DFT results

Mg2NiI6 (space group P-31m) was studied in r2SCAN+U+rVV10, where its 1L electron affinity equals 4.37 eV, its net magnetic moment of the monolayer equals 2 μB per formula unit, its single-layer thickness (outermost atoms, center to center) equals 3.26 angstrom, its layer strain upon isolation from the bulk equals 0.0 %, its interlayer distance in the bulk crystal equals 6.83 angstrom and its closest interlayer contact distance equals 4.24 angstrom.
Within r2SCAN+rVV10, orthorhombic CoTa<sub>2</sub>S<sub>5</sub> (space group Cmcm, orthorhombic) is found to have a 1L electron affinity of 5.59 eV, a single-layer thickness (outermost atoms, center to center) of 4.18 angstrom, a layer strain upon isolation from the bulk of 0.0 %, an interlayer distance in the bulk crystal of 6.18 angstrom and a closest interlayer contact distance of 3.56 angstrom.
Within r2SCAN+rVV10, Rb(H2)(SeH) (space group Pmc21) (remark: The exfoliation energy lies outside the usual range, so it may be wrong) is found to have a 1L electron affinity of 0.51 eV, a single-layer thickness (outermost atoms, center to center) of 8.27 angstrom, an interlayer distance in the bulk crystal of 8.87 angstrom and a closest interlayer contact distance of 2.36 angstrom.
Within r2SCAN+U+rVV10, monoclinic MnIBr (space group P2<sub>1</sub>/c, monoclinic) is found to have a 1L electron affinity of 3.30 eV, a net magnetic moment of the monolayer of 5 μB per formula unit, a single-layer thickness (outermost atoms, center to center) of 3.50 angstrom, a layer strain upon isolation from the bulk of 0.0 %, an interlayer distance in the bulk crystal of 6.68 angstrom and a closest interlayer contact distance of 4.01 angstrom.
Within r2SCAN+rVV10, Cd3SnCl8 (space group R-3m) is found to have a 1L electron affinity of 3.63 eV, a single-layer thickness (outermost atoms, center to center) of 2.95 angstrom, a layer strain upon isolation from the bulk of -0.5 %, an interlayer distance in the bulk crystal of 5.79 angstrom and a closest interlayer contact distance of 3.59 angstrom.
orthorhombic MoTe<sub>2</sub> (space group Cmce, orthorhombic) was studied in r2SCAN+rVV10, where its 1L electron affinity equals 3.90 eV, its single-layer thickness (outermost atoms, center to center) equals 3.59 angstrom, its interlayer distance in the bulk crystal equals 7.25 angstrom and its closest interlayer contact distance equals 4.07 angstrom.
orthorhombic CoVSe<sub>3</sub> (space group Ama2, orthorhombic) was studied in r2SCAN+rVV10, where its 1L electron affinity equals 5.24 eV, its single-layer thickness (outermost atoms, center to center) equals 7.56 angstrom, its interlayer distance in the bulk crystal equals 10.62 angstrom and its closest interlayer contact distance equals 3.57 angstrom.
Within r2SCAN+rVV10, AgSbCl6 (space group C2/m) is found to have a 1L electron affinity of 5.69 eV, a single-layer thickness (outermost atoms, center to center) of 3.43 angstrom, an interlayer distance in the bulk crystal of 5.33 angstrom and a closest interlayer contact distance of 3.63 angstrom.